Compound  Space group  Method  Result
Cd4SrO5  I4/m  PET-MAD-S 1.6 (machine-learned potential)  minimum optical phonon frequency ω_min at the Γ point (imaginary modes negative) 108.6 cm-1
Mg4ZnCd3In4  P-43m  PET-OMat-S (machine-learned potential)  E_form -0.02 eV/atom